Computed values

| crystal | case | functional | remark | E_b (positive = bound) vs. F_i at 4.8 Å depth in Al₀.₂₅Ga₀.₇₅N, E_F = (E_V + E_C)/2 of Al₀.₂₅Ga₀.₇₅N [eV] |
|---|---|---|---|---|
| interfacial N dangling bond backed by three Ga, with F added, in SiO₂ on the polar faces of Al₀.₂₅Ga₀.₇₅N | d = 1.1 Å into Al₀.₂₅Ga₀.₇₅N, interface 2: N-polar Al₀.₂₅Ga₀.₇₅N(000-1)/SiO₂ | r²SCAN | one site in one model; the site was built around H, so may be tight; a lower structure may be missing; not checked against measurements | 0.69 |